compound, space group, case, experiment, theory, remark, result
MnNi3Ga2, "P-3m1, no. 164", (0001) in-plane biaxial strain of +0.75%, -, HSEsol, -, magnetic moment 0.97 Bohr magnetons per atom
SrMgAu2Si2, "P-3m1, no. 164", same cell size and shape as SrMgCu2Si2, -, PBEsol, without LO-TO splitting, ω_max(Γ) 359 1/cm
Mg2Pt6C, "Fm-3m, no. 225", same cell size and shape as Mg2Rh6C, -, SCAN, -, density of states N(E) averaged over approximately E_F ± 0.2 eV 0.117 states/eV per atom
Cd2Hg4Se3S3, "P1, no. 1", -, -, r²SCAN+D4, -, mixing energy relative to CdHg2S3 and CdHg2Se3 in the Cmc21 structure -1.150 meV atom⁻¹
MgHgZn2S4, "P3m1, no. 156", -, -, HSE03, -, theoretical min. direct gap 1.811 eV; directionally averaged hole effective mass (harmonic mean) 0.519 m_0
Ba2InO3Br, P4/nmm, "+2% biaxial strain in the (001) plane, other dimensions held", -, GW (G0W0 from HSE06), -, theoretical E_g 3.48 eV
YScZn2, P4/mmm, -, -, PBEsol, -, elastic tensor component C13 57.54 GPa; elastic tensor component C33 113.9 GPa; elastic tensor component C44 53.34 GPa; ħω_p (directional average) 3.546 eV; Drude plasma frequency for light polarized in the basal plane 3.959 eV; c-axis Drude plasma frequency 2.524 eV
Ag4Sn, "C2/m, no. 12", -, -, TM, -, density of states N(E) averaged over approximately E_F ± 0.2 eV 0.268 states/eV per atom
Ga3AlN3Sb, Cm, "+2.4% biaxial strain in the (001) plane, other dimensions held", -, r2SCAN, -, density of states N(E) averaged over approximately E_F ± 0.2 eV 0.023 states/eV per atom; elastic strain energy 15.08 meV atom⁻¹; average in-plane stress (σ_xx + σ_yy)/2 (tensile > 0) 6.579 GPa
InAlCl6, "C2, no. 5", (001) in-plane biaxial strain of -0.5%, -, PET-MAD-S 1.6+D3(BJ) (machine-learned potential), -, cell volume per atom 24.1 Å³/atom
LiCu2VSeS3, "Cm, no. 8", -, -, DD-r²SCANH, -, theoretical E_g 2.40 eV
GeZr2S3Se3, "P3m1, no. 156", -, -, HISS, -, theoretical E_g 0.86 eV
potassium tantalate (KTaO3), "Pm-3m, no. 221", relaxed from Pm-3m, band gap = 3.5 eV (n-type), r2SCAN, -, theoretical E_g 2.63 eV
Ta2Nb4C3N3, "P3m1, no. 156", -, -, r²SCAN+SOC, -, cell volume per atom 10.9 Å³/atom
Mg3Cd3S5Se, "P3m1, no. 156", -, -, r2SCAN, -, a 4.127 angstrom; c lattice constant 20.04 angstrom; ρ 3.649 g cm⁻³; average distance from each atom to its closest neighbor 2.499 angstrom
WMoCrC3, "P-6, no. 174", -, -, LDA, -, density of states N(E) averaged over approximately E_F ± 0.2 eV 0.240 states/eV per atom
FrPb2F5, "I4/mmm, no. 139", -, -, PBEsol, -, directionally averaged hole effective mass (harmonic mean) 0.754 m_0; elastic tensor component C11 91.30 GPa; elastic tensor component C12 42.80 GPa; elastic tensor component C13 4.80 GPa; elastic tensor component C33 24.10 GPa
PtSi, Cmcm, -, "PtSi (B31, Pnma): band gap = 0 eV (a metal, no gap)", r2SCAN, -, theoretical E_g 0.00 eV
AsSeCl, P63mc, -, -, PET-MAD-S 1.6+D3(BJ) (machine-learned potential), -, ΔH_f -0.45 eV per atom
platinum(II) sulfate (PtSO4), "I-4, no. 82", -, -, PBEsol, -, average electron effective mass 3.74 m_0
CaBeSbH, "P3m1, no. 156", -, -, DD-r²SCANH, -, theoretical min. direct gap 2.499 eV
AgZn2AlO4, "I-42m, no. 121", -, -, PBEsol, doubtful: the gap is so narrow that the bands may be inverted, average electron effective mass 0.21 m_0
FeAu7, "Fm-3m, no. 225", -, -, LDA, not the ground state, cell volume per atom 16.2 Å³/atom
RuSbTe, P21/c, on the lattice of RuAsTe, unstrained RuSbTe (P21/c): band gap = 0.5 eV, WC, -, theoretical min. direct gap 1.117 eV
In2Au3As5, "R3m, no. 160", -, -, HISS, -, theoretical E_g 0.00 eV
BeZn5S4Te2, Cm, -, -, PBEsol, -, ΔH_f -0.63 eV per atom
CuIn, "P6/mmm, no. 191", -, -, HSEsol, -, min. optical phonon freq. at Γ (imag. as negative) 52.69 1/cm
MgPb4S5, "Immm, no. 71", -, -, PBE0, -, theoretical E_g 1.46 eV
AgAuBr2Cl2, "P-1, no. 2", (001) in-plane biaxial strain of -1.5%, -, HSE06+D3(BJ), -, theoretical E_g 1.40 eV
Sc3RuAg2, "P4/mmm, no. 123", -, -, HSE06, -, min. optical phonon freq. at Γ (imag. as negative) 77.28 1/cm
WMoC, "P-3m1, no. 164", -, -, HSE06, -, theoretical E_g 0.00 eV
Ir2PdIn3, "P4/mmm, no. 123", -, -, HSE06, -, theoretical E_g 0.00 eV